Computed values

[PBEsol ΔSCF on r2SCAN+rVV10 geometries] bare W(110), surface W atom (bonded to H and 10 W, and to N of the adsorbate; 0.1 Å above the adsorbate-free surface's top heavy atom) beside the adsorbed product of the step N2H4 → NHNH2* + H* (N2H4 dissociates at a bond to H), coverage 0.88 per nm² (remark: its lab check passed, but had no case like this; the product may have lower forms): core-level W 4f7/2 binding energy (from the Fermi level, calibrated to one measured line) = 31.36 eV, core-level W 4f7/2 binding-energy shift (relative to the substrate's own line) = -0.03 eV